Computed values

hybrid DFT (HSE06) gives Be₄Hg₂S₃Se₃ in P3m1 a cell volume per atom of 19 Å^3/atom. SevenNet-l3i5 (machine-learned potential) predicts that Rh₂NbMn in P4/mmm (remark: doubtful: it relaxed to a cell whose proportions differ from the given one's by over 8%) has a cell volume per atom of 15 Å^3/atom. DFT (r2SCAN) gives HgZn₅Te₆ in P1 a cell volume per atom of 27 Å^3/atom. BEEF-vdW gives MgO₄ in P2/m a cell volume per atom of 13 Å^3/atom.